DFT results

| Compound | Case | Method | Remark | Result |
|---|---|---|---|---|
| K as an interstitial at the interface of SiO2 on Si(110), abrupt model | 1.59×10¹⁴ per cm² | DFT (r2SCAN) | another sort of site lies lower; a nearly equal site gives another shift; includes band bending; a lone dopant may differ; an idealized interface; this method failed its lab check | potential step from the dopant (rise of SiO2's bands against Si's) -2.50 eV |
| La_Si at the graded SiO2/Si(001) interface | 1.69×10¹⁴/cm² | DFT (r2SCAN) | a nearly equal site gives another shift; includes band bending; a lone dopant may differ; an idealized interface; this method failed its lab check | potential step from the dopant (rise of SiO2's bands against Si's) -1.16 eV |
| substitutional Al impurity (Ge or Si site) at the SiO2/Si0.75Ge0.25(001) interface | 1.66×10¹⁴/cm² | hybrid DFT (HSE06) | includes band bending; an idealized interface; this method failed its lab check | potential step from the dopant (rise of SiO2's bands against Si0.75Ge0.25's) 0.73 eV |
| Al segregated at the SiO2/Si(001) interface on the Si site, abrupt interface model | 1.69×10¹⁴/cm² | hybrid DFT (HSE06) | includes band bending; an idealized interface; this method failed its lab check | potential step from the dopant (rise of SiO2's bands against Si's) 0.58 eV |
| Al in place of Si at the interface of β-Si3N4 on Si(111) | 1.95×10¹⁴ per cm² | DFT (r2SCAN) | includes band bending; an idealized interface; this method failed its lab check | potential step from the dopant (rise of Si3N4's bands against Si's) 0.28 eV |
| B segregated at the SiO2/Si(111) interface on the Si site, abrupt interface model | 0.49×10¹⁴/cm² | DFT (r2SCAN) | includes band bending; an idealized interface; this method failed its lab check | potential step from the dopant (rise of SiO2's bands against Si's) 0.15 eV |
| Na_i at the SiO2/Si0.5Ge0.5(001) heterointerface | 0.81×10¹⁴/cm² | DFT (r2SCAN) | a nearly equal site gives another shift; includes band bending; an idealized interface; this method failed its lab check | potential step from the dopant (rise of SiO2's bands against Si0.5Ge0.5's) -1.29 eV |
| substitutional Al impurity (Ge or Si site) at the SiO2/Si0.5Ge0.5(001) interface | 1.62×10¹⁴/cm² | DFT (r2SCAN) | includes band bending; an idealized interface; this method failed its lab check | potential step from the dopant (rise of SiO2's bands against Si0.5Ge0.5's) 0.64 eV |
| substitutional Ga impurity (Ge or Si site) at the SiO2/Si0.75Ge0.25(001) interface | 1.66×10¹⁴/cm² | DFT (r2SCAN) | a nearly equal site gives another shift; includes band bending; an idealized interface; this method failed its lab check | potential step from the dopant (rise of SiO2's bands against Si0.75Ge0.25's) 0.30 eV |